First-principles data

C4H10CaN2O5 (P-1) by r²SCAN and r²SCAN+rVV10 => highest polar LO phonon frequency 3559 1/cm